α-cristobalite SiO2(101) with 4.9 single silanols per nm², band of the antisymmetric C-H stretch of CH3 bonded to N (the higher in wavenumber of 2 such; 9 modes per cell) at the reacting site after the step Zn-O-H* + Hf(NMe2)4 → Zn-O-Hf(NMe2)3* + HNMe2 (earlier: ZnMe2 binds at O-H and loses Me as CH4, then H2O replaces the grafted group's Me with OH, releasing CH4), 1.6 nm² cell by PBEsol (remark: such values missed their lab check in r2SCAN+rVV10; the product may have lower forms) → harmonic wavenumber (intensity-weighted mean) 2961 cm-1
4H-SiC (P6_3mc), P_{C}–C_{i} complex, hexagonal C site, spin moment 1 μB in charge state 0 and 0 μB in charge state -1 by HISS (remark: such values missed their lab check) → relaxation energy (charge 0, from the geometry of charge -1) 0.51 eV, Huang Rhys factor (charge 0, from the geometry of charge -1) 8.9, effective phonon energy (charge 0, along the 0/-1 configuration coordinate) 52 meV, relaxation energy (charge -1, from the geometry of charge 0) 0.45 eV, Huang Rhys factor (charge -1, from the geometry of charge 0) 7.3, effective phonon energy (charge -1, along the 0/-1 configuration coordinate) 55 meV
single interstitial Zn atom in a-Ru50Ti50, atom relaxed after insertion at the largest voids, unweighted mean over sites by r2SCAN (remark: a learned potential made the glass) → Bader charge of Zn (at the easiest hop's saddle) -0.29 e, Bader volume of Zn (at the easiest hop's saddle) 14.5 Å³, magnetic moment of Zn (at the easiest hop's saddle) 0 μB, distance from Zn to its nearest atom (at the easiest hop's saddle) 2.45 Å
C interstitial near the nitrided SiO2/4H-SiC interface on the polar (0001) and (000-1) faces, 5.5 Å into the amorphous SiO2 from interface 1, the Si face, (0001), of 4H-SiC against nitrided SiO2, bonded to 1 O + 1 Si at charge +2, bonded to 1 O + 2 Si at charge -1 by HSE06 (remark: one site in one model; shallow levels aren't counted; includes a wider rearrangement of the stack) → stable charge with the Fermi level at the VBM of 4H-SiC 2 e, stable charge with the Fermi level at the CBM of 4H-SiC 0.00 e
isolated Ge adatom on single-layer MoTe2 by r2SCAN+rVV10 (remark: this method missed its lab check on barriers; functionals disagree on its spin) → hopping diffusion barrier in the easiest direction 0.135 eV
Rh(acac)3* decomposition to Rh(acac)2* and acac* over Rh(100), acac: acetylacetonate by rev-vdW-DF2 (remark: DFT didn't follow the whole path) → Rh-O distance in the transition state (breaking bond) 2.06 Å, magnitude of the transition state's imaginary frequency (rigid slab) 83 cm-1, net Bader charge on the adsorbate in the transition state -0.77 e, zero-point correction to the forward barrier -0.06 eV
monoclinic HfO2 (P2_1/c), Si_{Hf}–Vac_{O} complex, 3-fold Hf-coordinated O site, mean distance 2.08 Å, total magnetic moment 1 μB for q = +1 and 0 μB for q = 0, metastable configuration for q = +1 by HSE06 (remark: one charge is never the lowest (negative U); such values missed their lab check) → emission width at 0 K (electron capture at charge +1) 0.54 eV
sapphire (Al2O3), Nb_{Al} center, charge -1, spin 3/2, about C3 symmetry, nucleus: Nb with 6 O at 2.11 to 2.16 Å, part of the defect and with the most spin by DD-PBE0 on HSE06 geometries (remark: not checked against measurements) → quadrupole coupling eQVzz/h of ⁹³Nb -15.5 MHz
wurtzite AlN (P6_3mc), Ca_{Al}–Hf_{Al} complex, -1 charge state, S = 1/2, symmetry close to C1 by r2SCAN on HSE06 geometries → net spin on all the Al atoms 0.32 electrons, net spin on all the Ca atoms 0.05 electrons, net spin on all the Hf atoms 0.30 electrons, net spin on all the N atoms 0.33 electrons
Ag_W substitutional defect in amorphous Ni55W45, averaged over sites by PBEsol on r2SCAN geometries (remark: the same calculation in r2SCAN missed its lab check; a learned potential made the glass; only 1 site gave a value; sites were chosen for an easy hop of the host's atom) → activation energy of the vacancy hop relative to W's own (barrier difference less binding) -0.88 eV
a-In–Ga–Zn–O with cation ratio In:Ga:Zn = 1:1:2, O atom (bonded to 1 In, 1 Ga and 2 Zn; 2.49 Å from the defect) at interstitial H (charge -1; as H on metal; nearest metals Ga at 1.7 Å, Zn at 1.8 Å, Zn at 2.3 Å, Ga at 2.4 Å and Ga at 3.5 Å) by HSE06 on r2SCAN geometries (remark: such values missed their lab check; a learned potential made the glass; usually not the lowest form at this charge; the sign means little, as η is near 1) → quadrupole coupling C_Q of ¹⁷O 2.21 MHz
amorphous In-Zn oxide (In:Zn = 1:5), Zn atom (bonded to 4 O at 1.94 to 2.15 Å), defect-free, quenched sample 5 by r2SCAN (remark: such values missed their lab check; a learned potential made the glass) → quadrupole coupling C_Q of ⁶⁷Zn -25.8 MHz, field-gradient asymmetry η 0.48
the aqueous cleavage of the Ge-N bond of GeF3-NHGe(OH)3 (a cluster model of the oxidised surface of a nitride of Ge) by water, 3 further explicit waters, in pure water, an alternative to the lowest path found, associative path by ωB97M-V/C-PCM//B3LYP-D4 (remark: this method missed its lab check; rough, as a constrained structure stands in for a saddle) → Gibbs energy barrier at 25 °C (largest rise from the reactants or any minimum reached first) 35.3 kJ/mol
NiAl (Pm-3m), Cr migration by the vacancy mechanism, on Ni's site, paired with a vacancy of Ni by r2SCAN (remark: not checked against measurements) → solute-vacancy binding energy (positive if they attract) 0.10 eV
In-Ga-O in the amorphous phase (In:Ga at. ratio 1:1), O atom (bonded to 1 In and 2 Ga; 3.59 Å from the defect) at an O vacancy (charge +2; the missing O was bonded to 1 In and 2 Ga; nearest metals Ga at 2.2 Å, Ga at 2.3 Å, In at 2.5 Å, Ga at 2.8 Å and Ga at 3.6 Å) by r2SCAN (remark: such values missed their lab check; a learned potential made the glass) → quadrupole coupling C_Q of ¹⁷O 5.07 MHz, field-gradient asymmetry η 0.38
the reaction CH3CHCH* → CH3CCH* + H* on Al/Cu-terminated η2-CuAl(001) (axes b < c < a) by harmonic transition-state theory on rev-vdW-DF2 (remark: this method missed its lab check on barriers) → log10 of the forward rate constant in s⁻¹ (200 °C) 3.6, log10 of the forward rate constant in s⁻¹ (300 °C) 5.1, log10 of the forward rate constant in s⁻¹ (400 °C) 6.2, log10 of the backward rate constant in s⁻¹ (300 °C, per site at unit coverages) 5.8
Ga on Si's site near the interface of SiO2 on the polar faces of GaN, 3.8 Å into the amorphous SiO2 from interface 2, the N face, (000-1), of GaN against SiO2, at a site bonded to 4 O, Fermi level at the VBM of GaN, against α-Ga and Si by HSE06 (remark: one site in one model; a hybrid's energy for a metal is a doubtful reference; not checked against measurements) → formation energy (charge -1) 5.93 eV
ZB Al0.75Sc0.25N:Be,O (8.33% of cations replaced by Be, 8.33% of anions by O), fully relaxed Al32Sc12Be4N44O4 supercell, one special quasi-random structure by HSE06 on r2SCAN+rVV10 geometries (remark: not checked against measurements) → highest filled level relative to the wurtzite phase's (aligned at the anions) -0.12 eV, lowest empty level relative to the wurtzite phase's (aligned at the anions) -0.84 eV
GaAs(110) (clean surface), N atom (bonded to 2 C and Ta, and to Ga of the surface) of intact adsorbed Ta(NMe2)5, surface concentration Γ = 0.74 nm⁻² by r2SCAN ΔSCF on r2SCAN+rVV10 geometries (remark: its lab check passed, but had no case like this) → core-level N 1s binding energy (from the vacuum level of the adsorbate-free surface, calibrated to one measured line) 403.15 eV
a Ga vacancy near the interface of Al2SiO5 on GaN(0001), 6.1 Å into the GaN from interface 1, the Ga face, (0001), of GaN against Al2SiO5, at a site bonded to 4 N, Fermi level at the VBM of GaN, against α-Ga by HISS (remark: one site in one model; the defect moves or rebonds away from this site; a hybrid's energy for a metal is a doubtful reference; not checked against measurements) → formation energy (charge +2) 5.06 eV
Si(110) surface with each topmost Si atom bonded to one F atom, etch step (*Si)(*SiF)2SiF + H(g) → Si-H-Si, with the radical bridging the two atoms whose bond has parted (H• breaking the Si-Si chain bond), periodic slab with a lateral area of 1.25 nm² by HSE06-D3(BJ)//r2SCAN+rVV10 (remark: not checked against measurements; its electronic state is in doubt) → reaction energy (from the separated reactants to the product) -0.25 eV
intermediate in the aqueous cleavage of the Ge-Ge bond of Ge(GeH3)3-GeH3 (a cluster model of germanium) by HF with H3O⁺, 3 further explicit waters, etchant at 1 mol/L, its parts already together, dissociative path; at this point: with the bond broken and nothing in its place by ωB97M-V/SMD//B3LYP-D4 → Ge-Ge Wiberg bond order (bond to the leaving group) 0.18, intrinsic atomic orbital charge on the central Ge 0.21 e, intrinsic atomic orbital charge on the leaving Ge 0.63 e
gaseous GeCl(NH2)3, name: triaminochlorogermane by G0W0@ωB97X-D3(BJ)//ωB97X-D3(BJ) → binding energy of occupied level 1 (counted from the highest, with levels of like energy grouped) 10.3 eV, binding energy of occupied level 2 (counted from the highest, with levels of like energy grouped) 11.8 eV, binding energy of occupied level 3 (counted from the highest, with levels of like energy grouped) 13.5 eV, binding energy of occupied level 4 (counted from the highest, with levels of like energy grouped) 14.1 eV, binding energy of occupied level 5 (counted from the highest, with levels of like energy grouped) 16.9 eV, binding energy of occupied level 6 (counted from the highest, with levels of like energy grouped) 18.2 eV
amorphous In-Ga-Zn oxide (In:Ga:Zn = 1:2:1), O atom (bonded to 1 In and 2 Ga; to 2 Ga without the defect; 2.86 Å from the defect) at an O vacancy holding one H (charge +1; as H on metal; the missing O was bonded to 1 In and 2 Zn; nearest metals Zn at 1.9 Å, In at 1.9 Å, Zn at 1.9 Å, Ga at 3.5 Å and Ga at 3.7 Å) by HSE06 on r2SCAN geometries (remark: such values missed their lab check; a learned potential made the glass; includes a lasting rearrangement of the glass) → quadrupole coupling C_Q of ¹⁷O 4.90 MHz
zero-bias junction of FE ZrO2(001) (Pca2_1) with Ti-terminated TiN(111) on both sides, 8 cation planes thick, rock-salt TiN strained to fit the film, abrupt single-domain model, polarization counted from cubic fluorite, with 1 O removed for each outermost cation at its top interface, polarized toward the top interface by RPBE on r2SCAN+rVV10 geometries (remark: not checked against measurements; a band edge is near the Fermi level in r2SCAN+rVV10, so carriers may spill into the film; electrons in the film probably pin an interface's barrier; the film became distorted at an interface; a band edge is near the Fermi level in r2SCAN+rVV10, so carriers may spill into the film in the reference capacitor; electrons in the film probably pin an interface's barrier in the reference capacitor) → shift of the top interface's electron barrier from the stoichiometric interface's -0.11 eV
the first intermediate in the aqueous cleavage of the Si-N bond of SiF3-NHSiH3 (a cluster model of silicon nitride) by HF, 2 further explicit waters, etchant at 1 mol/L, associative path; at this point: adduct by B3LYP-D4/C-PCM → Si-N distance (bond to the leaving group) 1.749 Å
ligand redistribution RuH(O)F3(g) + SiH4(g) → RuH2(O)F2(g) + SiH3F(g) by ωB97X-D3(BJ) (remark: a species has a lower, rearranged form) → Ru-H distance (new bond in the first product) 1.57 Å, Ru-H Mayer bond order (new bond in the first product) 0.88, Hirshfeld charge on the Ru in the first product 0.75 e
o-phase Hf0.5Zr0.5O2 MIM stack (TiN(111) electrodes, O excess of 5.6 atoms nm⁻²), Hf atom (bonded to 6 O at 2.01 to 2.31 Å and 1 F at 2.08 Å; bonded to the added F; 2.7 Å into the orthorhombic Hf0.5Zr0.5O2 from the electrode's outer plane that the polarization points towards) at F on O's site (3.8 Å into the orthorhombic Hf0.5Zr0.5O2 from the electrode's outer plane that the polarization points towards) in a stack by r2SCAN (remark: one small model of the interface; the oxide has a head-to-head domain wall) → Bader charge of Hf (ground state) 2.65 e, gain of electrons on the atom with a core hole (in the bands within about 1 eV of the Fermi level) 0.81
wurtzite GaN with 8.33% Sr and 8.33% Hf on the cation sublattice, fully relaxed Ga40Sr4Hf4N48 supercell, one special quasi-random structure by HSE06 on r2SCAN+rVV10 geometries (remark: this method missed its lab check) → theoretical band gap (counting any defect levels) 2.64 eV
NiSi2 (Fm-3m), Ir_{Si} center by optB86b-vdW on r2SCAN geometries (remark: not checked against measurements; may not be converged with the cell's size) → solution energy (against bulk Ir and bulk Si) -0.53 eV
a 3-atom Re cluster on Al(111), lowest form found, unreacted with the surface by PBEsol (remark: the same calculation in r2SCAN+rVV10 missed its lab check; rests on an intact structure that is metastable against reacting with the surface) → binding energy per atom against isolated adatoms (positive if bound) 1.18 eV, energy to detach one atom as an isolated adatom 1.74 eV, energy per atom relative to the bulk metal 2.52 eV, binding energy per atom against free atoms (positive if bound) 6.27 eV
BAs (F-43m), P_B substitutional defect at a 30° Shockley partial with B core, Burgers vector 1/6⟨112⟩, line along ⟨110⟩, glide plane (111), core structure: glide set, with its core atoms paired along the line, one defect per 13.5 Å of line by HSE06 on r2SCAN geometries (remark: not checked against measurements; includes the potential of a charged line, which depends on the cell) → transition level above the bulk valence band (+2/+1, at the core) 0.88 eV